DFT results

an O vacancy with added N near the interface of monoclinic HfO2(001) on amorphous SiO2 (at a depth of 0.2 Å in monoclinic HfO2 from interface 1) was studied in HSE06 (remark: one site in one model; a metastable level; this method missed its lab check), where its transition level above valence band of monoclinic HfO2 (0/-1) equals 2.17 eV.